{"formula": "gas-phase dissociative ionization e⁻ + BH3(NMe3) → BH2(NMe3) + H⁺ + 2 e⁻", "xc": "CCSD(T)//ωB97X-D3(BJ)", "remark": "not checked against measurements", "0 K thermochemical threshold energy [eV]": 17.94}